Simulation summary

1. silicon, N_Si–Ge_Si complex, charge 0, spin 1/2, about C3v symmetry, nucleus: Si with 4 Si at 2.35 to 2.36 Å, 7.6 Å from the atom with the most spin, mean of 3 alike: DD-PBE0 on HSE06 geometries (remark: sensitive to the k-mesh) Voronoi spin population of the atom 0.008 electrons
2. diamond (carbon), Hᵢ–Va_C complex, charge -1, spin 1, about C3v symmetry, nucleus: C with 4 C at 1.50 to 1.55 Å, 1.5 Å from the atom with the most spin, mean of 6 alike: r2SCAN on HSE06 geometries Voronoi spin population of the atom 0.002 electrons
3. wurtzite AlN (P63mc), P on Al's site, charge +1, spin 1/2, about Cs symmetry, nucleus: P with 4 N at 1.75 to 1.84 Å, part of the defect and with the most spin: PBEsol on HSE06 geometries (remark: this charge is never the stable one) Voronoi spin population of the atom 0.327 electrons
4. zinc-blende SiGe, Va_Si–P_Ge complex, an ordered alloy, charge -2, spin 1/2, about Cs symmetry, nucleus: Si with 4 Ge at 2.40 to 2.44 Å, 4.44 Å from the atom with the most spin, mean of 2 alike: r2SCAN on HSE06 geometries Voronoi spin population of the atom 0.013 electrons
5. alpha-quartz silica, Sn_Si–C_O complex, charge +1, spin 1/2, about C1 symmetry, nucleus: Sn with 2 O at 1.97 to 2.30 Å, part of the defect, 3.03 Å from the atom with the most spin: r2SCAN on HSE06 geometries (remark: this charge is never the stable one) Voronoi spin population of the atom 0.024 electrons
6. monoclinic IGZO (P2/m), Va_Ga–Sn_In complex, Ga and Zn ordered in rows, charge -1, spin 1/2, on the In site with 6 O at a mean 2.19 Å, about C1 symmetry, nucleus: Zn with 4 O at 1.95 to 2.01 Å, 1.98 Å from the atom with the most spin: r2SCAN on HSE06 geometries Voronoi spin population of the atom 0.017 electrons
7. 3C-SiC (F-43m), vacancy of C next to a vacancy of C, 3C polytype, charge +1, spin 1/2, about Cs symmetry, nucleus: Si with 4 C at 1.88 to 1.89 Å, 3.05 Å from the atom with the most spin, mean of 2 alike: r2SCAN on HSE06 geometries Voronoi spin population of the atom 0.014 electrons
8. orthorhombic hafnium oxide (Pca2₁), Oᵢ center, charge +1, spin 1/2, about C1 symmetry, nucleus: Hf with 8 O at 2.04 to 2.30 Å, 2.19 Å from the atom with the most spin: r2SCAN on HSE06 geometries (remark: this charge is never the stable one; the electron may be partly the host's own) Voronoi spin population of the atom -0.007 electrons